First-principles data

amorphous InGaZnO4, Zn atom (bonded to 4 O; to 5 O without the defect; 3.73 Å from the defect) at interstitial H (charge +1; as a hydroxyl; nearest metals Ga at 2.3 Å, In at 2.7 Å, In at 2.8 Å, Ga at 2.8 Å and In at 3.0 Å)
functional: HSE06 on r2SCAN geometries
remark: such values missed their lab check; a learned potential made the glass
quadrupole coupling C_Q of ⁶⁷Zn: -31.0 MHz

Ru(0001)-(2×2) with 0.25 ML of O in hcp sites, O atom (bonded to C, and to Ru of the surface) of intact adsorbed CO2, at a coverage of 0.99/nm²
functional: RPBE ΔSCF on r2SCAN+rVV10 geometries
core-level O 1s binding energy (from the Fermi level, calibrated to one measured line): 534.15 eV

the gas-phase ion-pair formation e⁻ + CoF(CO)3 → Co(CO)3⁺ + F⁻ + e⁻
functional: r2SCAN-D4//ωB97X-D3(BJ)
remark: not checked against measurements; a ground state's spin is unsure
thermochemical threshold energy at 0 K: 8.66 eV

Si(100)-(2×1), with one OH and one H on each dimer, and every OH on the same side of the row, after replacing 3.4 OH per nm² by F, removal of one surface atom as SiF2(g), 1.18 nm² cell
functional: HSE06//r2SCAN+rVV10
remark: not checked against measurements; an upper bound
removal energy (at the easiest site found, with any ligands taken from the surface): 5.12 eV

m-hafnia, Ag(Hf), charge -1, atom: O with 1 Ag at 1.96 Å and 2 Hf at 2.03 to 2.16 Å, 2.0 Å from the defect
functional: PBEsol ΔSCF on r2SCAN geometries
remark: such values missed their lab check
core-level O 1s binding-energy shift (relative to the same site in the perfect crystal): -0.25 eV
core-level O 1s binding-energy shift (relative to the mean over O's sites in the perfect crystal): -0.48 eV

α-cristobalite SiO2(101) slab with single (Q3) silanols at a coverage of 4.9 nm⁻², Hf atom (in C4H9Cl2HfO; bonded to O and 2 Cl, and to 2 O of the surface) of the adsorbed product of the step O-HfCl3* + tBuOH → O-HfCl2(OtBu)* + HCl (earlier: HfCl4 binds at O-H and loses Cl as HCl), at a coverage of 0.61/nm²
functional: r2SCAN ΔSCF on r2SCAN+rVV10 geometries
remark: its lab check passed, but had no case like this; its calibration, in a metal, may not carry over; the product may have lower forms; less sure for a transition metal in a compound
core-level Hf 4f7/2 binding energy (from the vacuum level of the adsorbate-free surface, calibrated to one measured line): 22.75 eV

IrZr in Cmcm, No. 63, J ∥ [001] on (100), single crystal, Fuchs-Sondheimer-type diffuse surfaces with p = 0
functional: r2SCAN + a Boltzmann size-effect model
remark: not checked against measurements; its bulk resistivity comes from a calculation that missed its lab check
thin-film resistivity at 295 K (5 nm thick): 33.9 μΩ cm
thin-film resistivity at 295 K (10 nm thick): 24.8 μΩ cm
thin-film resistivity at 295 K (20 nm thick): 19.7 μΩ cm

short-circuited Al(111)/wurtzite Al0.67Sc0.33N(0001)/Al(111) capacitor, 8 cation planes thick, ordered alloy with zigzag chains of the rarer cation, fcc Al strained to fit the film, abrupt single-domain model, with 1 N added for each outermost cation at its top interface, polarized toward the top interface
functional: LDA on r2SCAN+rVV10 geometries
remark: not checked against measurements; an electrode reconstructed; a band edge is near the Fermi level in r2SCAN+rVV10, so carriers may spill into the film
out-of-plane electric field in the film (negative if it opposes the polarization): -3.6 MV/cm

Al7InN8 in Cm, No. 8, Ca(In), chemically ordered alloy, μ − μ_element = -2.43 eV for Ca and 0 eV for In
functional: r2SCAN with HSE06 band edges + a polaron self-interaction correction
remark: not checked against measurements
formation energy with Fermi level at valence band top (charge 0): 3.27 eV

splitting of COOH* into CO* + OH* on the mixed cobalt/silicon-terminated CoSi(100) surface
functional: rev-vdW-DF2
remark: the saddle is mainly another motion than the bond's breaking
C-O distance in the transition state (breaking bond): 1.43 Å
magnitude of the transition state's imaginary frequency (rigid slab): 71 cm-1
net Bader charge on the adsorbate in the transition state: -0.44 e
zero-point correction to the forward barrier: -0.05 eV

reaction MoCl4(g) + N2H4(g) → Mo(s) + N2(g) + 4 HCl(g)
functional: rev-vdW-DF2
remark: this method missed its lab check, putting depositions too far uphill
electronic reaction energy: 0.26 eV
reaction free energy with each gas at 1 bar (200 °C): -1.98 eV
reaction free energy with each gas at 1 bar (300 °C): -2.36 eV
reaction free energy with each gas at 1 bar (400 °C): -2.73 eV

beta-gallium(III) oxide in C2/m, No. 12, C(i), net spin moment: 1 μB for charge +3, 0 μB for charge +2, metastable defect configuration for charge +2
functional: HISS
remark: one charge is never the lowest (negative U); this method missed its lab check
transition level above valence band (+3/+2): 2.89 eV
transition level below conduction band (+3/+2): 2.50 eV

gas-phase reaction TaCl4(NHMe) → TaCl4 + NHMe
functional: a collision-limit estimate on ωB97M-V//PBE0-D3(BJ)
remark: not checked against measurements
log10 of an upper bound on the high-pressure rate constant in s⁻¹ (200 °C): -16.3
log10 of an upper bound on the high-pressure rate constant in s⁻¹ (300 °C): -10.2
log10 of an upper bound on the high-pressure rate constant in s⁻¹ (400 °C): -5.9

gas-phase reaction MoOI4 → MoOI3 + I
functional: PBE0-D3(BJ)
Mo-I distance to the leaving ligand in the reactant: 2.753 Å
total Wiberg-Mayer bond order to the leaving ligand: 0.64
relaxed force constant of the bond that breaks: 109 N/m
Bader charge on the leaving ligand in the reactant: -0.17 e
electronic dissociation energy to unrelaxed fragments: 154 kJ/mol

Al(acac)(CH3)2 on the Al/Ir-terminated IrAl(110) surface, acac: acetylacetonate
functional: rev-vdW-DF2
remark: a bond is so stretched that an adsorbate may be little more than its pieces
zero-point energy change on adsorption: 0.05 eV
net Bader charge on the adsorbate: -0.87 e
work function change on adsorption (one adsorbate per 1.79 nm²): -0.56 eV
highest harmonic wavenumber of the adsorbate: 3030 cm-1

*CH2C(O)CHC(CH2)O + *O → *CH2C(O)CHC(CH)O + *OH on Rh(211)
functional: harmonic transition-state theory on r2SCAN+rVV10//rev-vdW-DF2
remark: the same calculation in rev-vdW-DF2 missed its lab check on barriers; the slab's lower magnetic state isn't used
log10 of the forward rate constant in s⁻¹ (200 °C, per site at unit coverages): -1.5
log10 of the forward rate constant in s⁻¹ (300 °C, per site at unit coverages): 1.0
log10 of the forward rate constant in s⁻¹ (400 °C, per site at unit coverages): 2.7
log10 of the backward rate constant in s⁻¹ (300 °C, per site at unit coverages): -1.9

adlayer of atomic N on Al-terminated D023-ZrAl3(110), surface cell area 1.47 nm²
functional: rev-vdW-DF2
remark: not checked against measurements; the surface itself rearranges; may be far too high, as forms that rebuild the surface were set aside
mean formation energy per adsorbate (8.2 per nm², against N2(g)): -1.31 eV
mean formation energy per adsorbate (10.2 per nm², against N2(g)): -1.29 eV

titanium carbide (TiC) in Fm-3m, No. 225, cleavage on the (111) plane, separated into stepped faces in a 6.12 Å by 6.12 Å, 60° simulation cell
functional: PBEsol on rescaled r2SCAN geometries
remark: not checked against measurements; may be of another magnetic state
relaxed work of separation (both faces together, for the lowest structure found in r2SCAN): 6.37 J/m²

bare TiN(100), MoCl5 adsorbed on a full inhibitor layer of HCOOH (bound by HCOOH → CHO2* + ½ H2; 5.6 per nm²), less one molecule per cell,, 1.78 nm² cell, gas at 10 Pa
functional: transition-state theory on rev-vdW-DF2//r2SCAN+rVV10
remark: not checked against measurements; with estimated vibrations
log10 of the equilibrium fractional coverage by the intact molecule, ignoring reactions (400 °C): -0.4

gaseous Ge(OMe)2
functional: PBE0-D3(BJ)
dipole moment: 1.34 D
HOMO energy: -7.50 eV
calculated HOMO-LUMO gap: 5.97 eV
zero-point energy: 219.2 kJ/mol
standard entropy at 298 K: 364 J/(mol K)
harmonic wavenumber of the strongest infrared band: 1103 cm-1

gas-phase dissociative ionization e⁻ + RhCp(C2H4) → RhCp + C2H4⁺ + 2 e⁻
functional: ωB97M-V//ωB97X-D3(BJ)
remark: not checked against measurements
thermochemical threshold energy at 0 K: 11.89 eV

free-standing Hf0.5Zr0.5O2 slab (parent phase: monoclinic P21/c, orientation: (001), cation layers: 2), alternating Hf and Zr planes, bare surfaces
functional: r2SCAN+rVV10
remark: not checked against measurements; it may have no barrier to the lower form; only metastable
mean cation Bader charge in cation layer 1 (counted from the face with the higher vacuum level): 2.59 e
mean cation Bader charge in cation layer 2 (counted from the face with the higher vacuum level): 2.57 e

dissociative electron attachment to gas-phase S2F2 yielding F⁻ and SSF, parent molecule: disulfur difluoride
functional: ωB97M-V//ωB97X-D3(BJ)
remark: not checked against measurements
thermochemical threshold energy at 0 K: -0.11 eV

the reaction CH3CH2CH2CH2* → CH3CH2CH2CH* + H* on Ir(111)
functional: rev-vdW-DF2
C-H distance in the transition state (breaking bond): 1.49 Å
magnitude of the transition state's imaginary frequency (rigid slab): 671 cm-1
net Bader charge on the adsorbate in the transition state: -0.05 e
zero-point correction to the forward barrier: -0.11 eV